DFT results

compound  symmetry  case  method  remark  result  observed
alpha-CdSO4  Pmn21  +3% biaxial strain in the (001) plane  DFT-r2SCAN  without LO-TO splitting  top optical phonon 1122 cm-1  -
tetragonal YSc3GaN5  I4mm  with the lattice vectors of YSc3InN5  B3LYP  -  theoretical smallest direct gap 1.799 eV  -
anti-Ruddlesden-Popper Sr4Sb2O  I4/mmm  -  DFT-PBE  -  lowest optical phonon at the zone centre (negative if imaginary) -46.15 cm⁻¹  -
trigonal Pb2SnTi3O9  P-3m1  -  SevenNet-0 (machine-learned potential)  -  lowest optical phonon at the zone centre (negative if imaginary) -202.5 cm⁻¹  -
cubic AlWMoNi  F-43m  -  MACE-MPA-0 (machine-learned potential)  -  bulk modulus 200 GPa  -
orthorhombic MnFeCo3Pd3  Pmmm  +1.5% shear deformation between [100] and [001]  PW91  -  density of states within about 0.2 eV of the Fermi level 1.131 states/eV per atom; spin polarisation near the Fermi level -17.00 %; largest spin moment on one atom 2.997 μB  -
Li3Bi  P63/mmc  -1.6% uniaxial strain along [0001]  DFT-PBE  -  volume 20.8 Å³/atom  -
rhombohedral yttrium orthoaluminate (YAlO3)  R-3c  -3.6% strain applied along the [0001] axis  DFT (LDA)  -  theoretical smallest direct gap 4.802 eV  -
rhombohedral TiTaW2Mo4  R-3m  -  EAM (force field)  without LO-TO splitting  top optical phonon 271 cm-1  -
NiAg3  Pm-3m  -  DFT-PBE  -  Poisson's ratio (Hill average) 0.375; longitudinal speed of sound in a polycrystal 3.860 km/s; transverse speed of sound in a polycrystal 1.729 km/s; elastic Debye temperature 230.3 K  -
tetragonal AsGa2AlN4  P-4m2  pressure: 12 GPa  DFT-PBE  -  volume 11.8 Å³/atom  -
hexagonal magnesium telluride (MgTe)  P63mc  -  DFT-PBEsol  -  theoretical band gap 2.23 eV  MgTe (phase not stated): band gap 3.5 eV (approximate)